Calculated properties

| compound | symmetry | system | method | remark | result |
|---|---|---|---|---|---|
| monoclinic HZO (HfZrO4) | #7 | O vacancy complexed with Al incorporated on the Zr sublattice, compositionally ordered alloy | r²SCAN | - | metastable ε(−3/−2) − Ev 4.48 eV |
| Bi2W2O9 | Pbcn | self-trapped hole | r²SCAN | - | trapping energy 0.37 eV; energy level above the valence band maximum 1.06 eV; lattice deformation energy 0.69 eV; hopping barrier 0.10 eV |
| La2NiSb | Pnma | (101) surface, ending in Sb over La | r2SCAN+rVV10 | - | surface energy σ 1.0 J/m^2 |
| Gd2S3-type yttrium oxide(102) | - | Y-terminated, with O, O, Y and 2 O beneath, from the bulk band edges | r²SCAN | - | valence band maximum below the vacuum level 4.8 eV |
| cubic indium oxide | - | F interstitial complexed with Ga incorporated on the In sublattice | HSE | Ga_In–F_i(+2) can rearrange into a lower defect; Ga_In–F_i can rearrange into a lower defect; another spin is within 0.1 eV | μ_spin(q = +2) 3 Bohr magnetons |
| β-gallium oxide | - | neutral O vacancy (on the site with bonds of Ga 1.87, Ga 2.01, Ga 2.08, Ga 2.08 Å), q=0 | r²SCAN | this method missed its lab check | formation energy E_f for μ = ½E(isolated O2) 5.13 eV |
| MoPt2-type VPt2(011) | #71 | Pt-terminated, with V beneath | r²SCAN | - | workfunction 5.2 eV |
| hexagonal WMoSe4 | #187 | neutral Se vacancy, 2g position, fractional coordinates 0, 0, 0.37, Se-rich chemical potential | r2SCAN+rVV10 | - | formation energy before relaxation 3.26 eV; Δμ_tot 0.0 Bohr magnetons |